DFT results

GeSi6C [Amm2], phosphorus replacing silicon (next to 1 C), 1-in-24 replacement by HSE06 → density of states within about 0.4 eV of the Fermi level 0.098 states/eV per atom
Ru-Fe-Ir compound RuFeIr4 [Pmmm], neutral iridium vacancy (next to 1 Fe, 7 Ir and 4 Ru), 36-atom supercell by HSE06 → density of states within about 0.4 eV of the Fermi level 0.679 states/eV per atom, spin polarisation near the Fermi level -3.63 %, largest spin moment on one atom 3.538 μB
Sr-Ir-Rh compound Sr2Ir3Rh [R-3m], sodium replacing strontium, 1-in-8 replacement by AM05+U+SOC → density of states within about 0.4 eV of the Fermi level 0.937 states/eV per atom
Co-Cu-Ag-Al compound Co2CuAgAl4 [C222] by MS-B86bl → density of states within about 0.4 eV of the Fermi level 0.168 states/eV per atom
Pt3SSe2Te3 [Cm], neutral selenium vacancy (site 2 of 2), 27-atom supercell by MS2 → density of states within about 0.4 eV of the Fermi level 0.327 states/eV per atom
calcium indium antimonide Ca4InSb [P4/mmm], phosphorus replacing antimony, 1-in-4 replacement by r²SCAN → density of states within about 0.4 eV of the Fermi level 0.345 states/eV per atom
copper platinum antimonide CuPtSb [F-43m], neutral copper vacancy, 24-atom supercell by HSE06 → density of states within about 0.4 eV of the Fermi level 0.404 states/eV per atom
NbMo3S4Se4 [P-6m2], iodine replacing selenium (next to 3 Nb), 1-in-16 replacement by HSE06+D3(BJ) → density of states within about 0.4 eV of the Fermi level 0.137 states/eV per atom
Y-Zn-Ga compound Y4Zn3Ga [R-3m], neutral yttrium vacancy (next to 1 Ga and 7 Zn), 32-atom supercell by OFR2 → density of states within about 0.4 eV of the Fermi level 0.790 states/eV per atom
Ba2RuIrGa6 [Fm-3m], Ni substituting for Ru, 1 in 4 by LDA → density of states within about 0.4 eV of the Fermi level 0.396 states/eV per atom
C15 NbCr2 [Fd-3m], Zr substituting for Nb, 1 in 8 by r²SCAN → density of states within about 0.4 eV of the Fermi level 0.953 states/eV per atom
Sr2AgCu3Sb4 [C222] by BEEF-vdW → density of states within about 0.4 eV of the Fermi level 0.309 states/eV per atom
copper zinc germanide Cu6Zn5Ge [P2/m], cobalt replacing copper (next to 4 Cu, 2 Ge and 6 Zn), 1-in-12 replacement by HSE06 (remark: doubtful: the cells may differ in a second way, such as a distortion that only some of them made, so their differences needn't come from the stated change) → density of states within about 0.4 eV of the Fermi level 0.222 states/eV per atom
Nb-W-Rh compound Nb6WRh [I4/mmm], platinum replacing rhodium, 1-in-4 replacement by r²SCAN+SOC → density of states within about 0.4 eV of the Fermi level 0.744 states/eV per atom
Mg-V-Rh compound Mg5VRh6 [Cmmm] by N12 → density of states within about 0.4 eV of the Fermi level 0.500 states/eV per atom
ScFe2Al4 [I4/mmm], Zn substituting for Al, 1 in 16 by HSE06 → density of states within about 0.4 eV of the Fermi level 0.373 states/eV per atom, spin polarisation near the Fermi level -17.78 %, net spin moment of the cell 20.47 μB, largest spin moment on one atom 2.894 μB
Ta-Cr-Ru compound Ta2CrRu [Fm-3m], neutral ruthenium antisite on the tantalum site, 32-atom supercell by MS-PBEl → density of states within about 0.4 eV of the Fermi level 0.505 states/eV per atom
V6RuCo [Pm-3], Ir substituting for Co, 1 in 4 by HISS → density of states within about 0.4 eV of the Fermi level 0.466 states/eV per atom
magnesium yttrium scandium selenide MgY3Sc3Se8 [R-3m], neutral yttrium vacancy, 30-atom supercell by LDA → density of states within about 0.4 eV of the Fermi level 0.285 states/eV per atom
magnesium rhodium palladium boride MgRh2PdB [P4/mmm], neutral boron vacancy, 30-atom supercell by BEEF-vdW → density of states within about 0.4 eV of the Fermi level 0.888 states/eV per atom
tetragonal SnO, antimony replacing tin, 25% Sb substitution by rev-vdW-DF2 → density of states within about 0.4 eV of the Fermi level 0.243 states/eV per atom
Heusler NbRu2Al, bismuth replacing aluminum, 1-in-8 replacement by r²SCAN → density of states within about 0.4 eV of the Fermi level 0.572 states/eV per atom
Au-Ag compound AuAg7 [Fm-3m] by r²SCAN+SOC → density of states within about 0.4 eV of the Fermi level 0.263 states/eV per atom
lanthanum manganese selenide LaMn4Se8 [R-3m], neutral manganese vacancy (site 2 of 2), 26-atom supercell by r²SCAN → density of states within about 0.4 eV of the Fermi level 0.442 states/eV per atom, spin polarisation near the Fermi level 84.45 %, net spin moment of the cell 23 μB, largest spin moment on one atom 4.340 μB